DFT results

1. Zr₄C₂BiSb [P6̄m2, #187]: DFT (r2SCAN) colour CIELAB (L*) 76, colour CIELAB (a*) -1, colour CIELAB (b*) 6, colour CIELAB (C*) 7
2. HfPt6Zn [P4/mmm]: DFT (r2SCAN) colour CIELAB (L*) 81, colour CIELAB (a*) 0.00, colour CIELAB (b*) -3, colour CIELAB (C*) 3
3. magnesium iridium boride MgIr₃B [P6̄2m, #189]: DFT (r2SCAN) colour CIELAB (L*) 80, colour CIELAB (a*) -2, colour CIELAB (b*) -1, colour CIELAB (C*) 2
4. CaRhGa₂ intermetallic [Cmcm, #63]: DFT (r2SCAN) colour CIELAB (L*) 79, colour CIELAB (a*) 6, colour CIELAB (b*) 9, colour CIELAB (C*) 11